Simulation summary

| Formula | Space group | Case | Theory | Shortest C–Se distance around C (×4) [Å] | C–Se bond-stretching stiffness for each of the 4 Se atoms closest to C [eV/Å²] |
|---|---|---|---|---|---|
| zinc-blende ZnSe | F-43m | C on Zn's site, neutral | r²SCAN | 2.31 | 1.4 |